## elementary step Al(CH3)F* + * → AlF* + CH3* on Mo(110)
RPBE//rev-vdW-DF2 results
remark: no saddle, as the path falls straight to the products
barrier along the proposed path, relative to the adsorbed reactant: 0.26 eV